A tantalum-for-titanium substitution in TiSnS$_{3}$Se (space group P3m1, trigonal) (on 1 of 4 sublattice sites) was studied in PBE+D3(BJ) (remark: doubtful), where its total spin magnetic moment of the cell equals 0.098 μ_B and its highest spin moment of any atom equals 0.019 μ_B.

Within revPBE+D3(BJ), a boron-for-germanium substitution in Na$_{2}$GeO$_{3}$ (space group Cmc2$_{1}$, orthorhombic) (on 1 of 6 sublattice sites) is found to have a total spin magnetic moment of the cell of 1 μ_B and a highest spin moment of any atom of 0.391 μ_B.

A selenium-for-iodine substitution in Na$_{3}$Cl$_{2}$I (space group P$\bar{3}$m1, trigonal) (ε$_{biaxial}$ = +2.4%, strain plane (0001) in the ordered-cell basis, doping level 1/4) was studied in PBE (remark: doubtful), where its total spin magnetic moment of the cell equals 1 μ_B.

Within r2SCAN+rVV10, an antimony-for-sulfur substitution (site 4 of 4) in WMo$_{3}$S$_{8}$ (space group Pmm2, orthorhombic) (on 1 of 16 sublattice sites) (remark: doubtful: the moment doesn't fit the electron count, so bands are partly filled on this k-mesh) is found to have a total spin magnetic moment of the cell of 0.875 μ_B and a highest spin moment of any atom of 0.153 μ_B.

A neutral Ge vacancy (VGe) in stannite-type CZGeS (cell size N_atoms = 32) was studied in PW91, where its total spin magnetic moment of the cell equals 0.006 μ_B and its highest spin moment of any atom equals 0.000 μ_B.

A neutral tellurium vacancy defect in Zn$_{3}$TeO$_{6}$ (space group R3, rhombohedral) (40 atoms/cell) was studied in r2SCAN+D3(BJ)-ATM, where its total spin magnetic moment of the cell equals 6 μ_B and its highest spin moment of any atom equals 0.742 μ_B.

Within PBE, a neutral zinc vacancy defect in CdZnTe$_{2}$ (space group R3m, rhombohedral) (28 atoms/cell) (remark: doubtful) is found to have a total spin magnetic moment of the cell of 0.199 μ_B and a highest spin moment of any atom of 0.022 μ_B.

A lead-for-copper substitution in sulvanite Cu$_{3}$NbS$_{4}$ (on 1 of 12 sublattice sites) was studied in r2SCAN, where its total spin magnetic moment of the cell equals 1 μ_B and its highest spin moment of any atom equals 0.329 μ_B.

Within PBEsol, a neutral hydrogen interstitial defect in B$_{2}$PAs (space group P$\bar{4}$m2, tetragonal) (32 atoms/cell) is found to have a total spin magnetic moment of the cell of 0.926 μ_B and a highest spin moment of any atom of 0.168 μ_B.

Within r2SCAN, a neutral aluminum vacancy defect (site 5 of 6) in GaAl$_{6}$P$_{7}$ (space group Cm, monoclinic) (42 atoms/cell) is found to have a total spin magnetic moment of the cell of 3 μ_B and a highest spin moment of any atom of 0.331 μ_B.

Within PBEsol, an iodine-for-tellurium substitution (site 1 of 3) in a sheet of Sb$_{4}$S$_{3}$Te$_{3}$ (on 1 of 6 sublattice sites) (remark: doubtful) is found to have a total spin magnetic moment of the cell of 0.316 μ_B and a highest spin moment of any atom of 0.020 μ_B.

Within PBE+U, a fluorine-for-oxygen substitution (site 1 of 2) in LiMnNbO$_{4}$ (space group P4$_{3}$22, tetragonal) (on 1 of 16 sublattice sites) is found to have a total spin magnetic moment of the cell of 19 μ_B and a highest spin moment of any atom of 4.630 μ_B.